xenotime erbium phosphate; PBEsol, quasi-harmonic to first order; αc (300 K, PBEsol): 6.0 ppm/K; vs experiment: linear thermal expansion coefficient = 6 10⁻⁶/K (zircon, 293 to 1273 K, dilatometer)